Calculated properties

Task: estimate the LDA result for a (001) film of MgAs2 (about 8 Å thick).
Answer: IP 4.68 eV

Task: estimate the HSE06 result for a neutral selenium antisite on the indium site (Se$_\text{In}$) (site 7 of 8) in a sheet of ordered InTe$_{0.25}$Se$_{0.375}$S$_{0.375}$ (supercell of 32 atoms) (remark: doubtful: the cell, or its vacuum, may be too small for this result).
Answer: IP 5.68 eV

Q: What does PBEsol give for the (110) surface of In2GaAs3 (space group C2221) (5.7 Å film)?
A: The IP is 4.44 eV.

Task: estimate the PBEsol result for zinc-blende CdSe (110) (space group F$\bar{4}$3m) (6.5 Å thick).
Answer: IP 5.61 eV
As measured, CdSe (phase not stated) has an ionisation energy of 6.62 eV (single crystal, (110) face, 1x1 surface).

Task: estimate the PBEsol result for tetragonal Hg$_{2}$CdTe$_{3}$ (100) (space group I$\bar{4}$m2) (9.2 Å thick).
Answer: IP 5.01 eV

Q: What does PBEsol give for tetragonal ordered GaAs$_{0.8}$Sb$_{0.2}$ (100) (space group I$\bar{4}$m2) (8.1 Å thick)?
A: The IP is 4.70 eV.

Task: estimate the PBEsol result for the (110) surface of Cs3CoH6 (space group Fm-3m) (12.4 Å film).
Answer: IP 2.33 eV

Task: estimate the r2SCAN result for orthorhombic Sc$_{2}$Te$_{3}$ (010) (space group Immm) (11.5 Å thick).
Answer: IP 5.38 eV

Q: What does r2SCAN give for the (101) surface of scheelite-type LuVO4 (space group I41/a) (9.0 Å film)?
A: The IP is 6.42 eV.

Task: estimate the HSE06 result for the (100) surface of Na4LiI5 (space group Immm) (8.9 Å film).
Answer: IP 6.39 eV

Task: estimate the LDA result for tetragonal Tl$_{2}$SeBr$_{6}$ (101) (space group I4/m) (17.7 Å thick).
Answer: IP 6.83 eV

Q: What does PBEsol give for the (010) surface of TiRuO3 (space group P21/m) (11.0 Å film)?
A: The IP is 4.28 eV.

Q: What does HSE06 give for tetragonal ordered GaP$_{0.2}$As$_{0.8}$ (100) (space group I$\bar{4}$m2) (4.0 Å thick)?
A: The IP is 5.68 eV.

Q: What does LDA give for the (100) surface of KAg2VO4 (space group I-42m) (11.6 Å film)?
A: The IP is 5.69 eV.

Task: estimate the r2SCAN result for B$_{2}$O$_{3}$-II (010) (4.6 Å thick).
Answer: IP 8.13 eV

Q: What does HSE12 give for tetragonal VOF (001) (space group P4$_{1}$2$_{1}$2) (9.1 Å thick) (remark: doubtful: this k-mesh is coarse for a metal)?
A: The IP is 5.79 eV.

Task: estimate the HSE12 result for the (11-20) surface of MgPbF6 (space group R-3) (13.3 Å film).
Answer: IP 11.26 eV

Q: What does MS0 give for the (110) surface of SnS2 (space group I-42d) (8.1 Å film)?
A: The IP is 6.85 eV.
Experimentally, SnS2 (P-3m1) has an ionisation energy of 6.54 eV.

Q: What does HSE12 give for tetragonal ordered Mg$_{0.4}$Zn$_{0.6}$Te (100) (space group I$\bar{4}$m2) (8.8 Å thick)?
A: The IP is 6.17 eV.

Q: What does HSE06 give for a (11$\bar{2}$0) slab of Sn$_{2}$MgAs$_{2}$ (ca. 8 Å thick, in the ordered crystal's own setting, outermost Sn sites occupied by Zn)?
A: The IP is 4.98 eV.

Task: estimate the HSE12s+SOC result for α-Rb$_{2}$Te (001) (10.9 Å thick).
Answer: IP 3.40 eV
Experimentally, Rb2Te (phase not stated) has an ionisation energy of 3.7 eV (photoemission threshold).

Q: What does r2SCAN+rVV10 give for the (001) surface of scheelite-type CaMoO4 (space group I41/a) (11.3 Å film)?
A: The IP is 7.73 eV.

Q: What does HSE06 give for a 2D form of ordered Hf$_{0.75}$Ti$_{0.25}$S$_{1.25}$Se$_{0.75}$?
A: The IP is 6.26 eV.

Task: estimate the HSE06 result for monoclinic Pb$_{3}$S$_{2}$I$_{2}$ (001) (space group C2/m) (16.2 Å thick).
Answer: IP 5.96 eV

Task: estimate the LDA result for a 2D form of monoclinic Sn$_{2}$CaBr$_{6}$ (space group C2/m) (3 layers thick).
Answer: IP 6.68 eV

Q: What does r2SCAN give for the (11-20) surface of Zr3N4 (space group R-3m) (6.8 Å film)?
A: The IP is 3.88 eV.

Task: estimate the HSEsol+SOC result for a 2D form of monoclinic HBiSe$_{2}$O$_{6}$ (space group Cc) (3 layers thick) (remark: doubtful).
Answer: IP 6.51 eV

Task: estimate the LDA result for the (11-20) surface of Cd2ZnS2Te (space group P3m1) (4.1 Å film).
Answer: IP 5.95 eV

Task: estimate the HSEsol+SOC result for rhombohedral In$_{2}$Cd$_{2}$O$_{5}$ (11$\bar{2}$0) (space group R3m) (3.5 Å thick).
Answer: IP 6.64 eV

Task: estimate the PBEsol result for orthorhombic CdSr$_{2}$Sb$_{2}$ (100) (space group Cmc2$_{1}$) (4.7 Å thick).
Answer: IP 3.93 eV

Q: What does HSE06 give for tetragonal Cs$_{4}$TeHI (100) (space group I4mm) (14.1 Å thick)?
A: The IP is 3.03 eV.

Q: What does r2SCAN give for α-cristobalite SiO$_{2}$ (001) (10.6 Å thick)?
A: The IP is 8.37 eV.
Experiment gives SiO2 (amorphous) an ionisation energy of 9.4 eV.